When beta-CoAl is calculated with DFT (r2SCAN), the average volume per atom is 11 Å³/atom.

When YSc5AlN7 in R3m is calculated with DFT (r2SCAN), the hole conductivity effective mass (directional harmonic mean) is 0.408 m_0.

We ran DFT (PBEsol) on In4NP2As in Pmm2 and found that its formation energy is -0.1 eV atom⁻¹.

When SnGe5S2Te4 in Cm (under uniaxial strain of -1% in the [100] direction) is calculated with DFT (r2SCAN), the lowest optical phonon frequency at Γ (imaginary shown as negative) is 22.51 1/cm.